Computed values

At the HSE06-D3(BJ)//r²SCAN+rVV10 level, the reaction AlCl2* + F* + SiCl4(g) → AlCl3* + SiFCl3(g) at a top Al atom (originally bonded to 5 F) on amorphous AlF3 model (1.39 nm² cell) (remark: not checked against measurements; a state may be metastable; one site of one small amorphous model) shows an energy of reaction for ligand uptake of 0.31 eV. At the rev-vdW-DF2//r²SCAN+rVV10 level, the reaction Al(acac)2* + F* + Sn(acac)2(g) → Al(acac)3* + SnF(acac)(g) at a top Al atom (originally bonded to 2 O and 2 F) on amorphous Al2O3 (7.2 F nm⁻²) (1.11 nm² cell) (remark: not checked against measurements; a state may be metastable; crowded by its periodic images; one patch of a glass that a learned potential made; the surface is metastable, as it has a lower form) shows an energy of reaction for ligand uptake of 0.14 eV. According to RPBE//r²SCAN+rVV10, the reaction Hf(CH3CN)* + CH3CN(g) → Hf(CH3CN)2* at a top Hf atom (originally bonded to 4 O and 3 Cl) on chlorinated monoclinic HfO2(-111), with 9.2 Cl per nm² (1.31 nm² cell) (remark: not checked against measurements; a state may be metastable; includes the strain of a crowded layer; may include a rearrangement of the surface) has an energy of reaction for ligand uptake of -0.44 eV.